DFT results

At the hybrid DFT (HSE06) level, InBe₂LiTe₄ (space group Pmn2₁, #31) shows a formation energy of -0.59 eV per atom. According to DFT (r2SCAN), zirconium cobalt hydride (space group Cmcm, #63) has a formation energy of -0.44 eV per atom.